First-principles data

[r²SCAN on HSE06 geometries] α-quartz SiO2 (P3221), Se on O's site, charge -1, spin 1/2, about C1 symmetry, nucleus: O with 2 Si at 1.60 to 1.69 Å, 1.69 Å from the atom with the most spin (remark: this charge is never the stable one): ¹⁷O CQ = -3.93 MHz, Voronoi spin population of the atom = 0.118 electrons